* Hf(NEtMe)4 adsorbed on bare CoSi2(111), ending in a Si-Co-Si trilayer, associative (non-dissociative) adsorption at 0.91 nm⁻²: r2SCAN+rVV10 shortest Hf_ads–Co_surf bond distance 3.23 angstrom, shortest N_ads–Si_surf bond distance 1.87 angstrom, maximum change in Hf–N bond length upon adsorption 0.268 angstrom, maximum change in C–N bond length upon adsorption 0.050 angstrom, maximum change in C–H bond length upon adsorption -0.014 angstrom